DFT results

hybrid DFT (HSE06) predicts that In substituting for Se in free-standing monolayer 2H-MoSe<sub>2</sub> (remark: such sites, shapes and spins missed their lab check) has a distance from the In atom to its nearest neighbour, Mo (charge -1) of 3.29 Å and a Bader charge of the In atom (charge -1) of 0.41 e.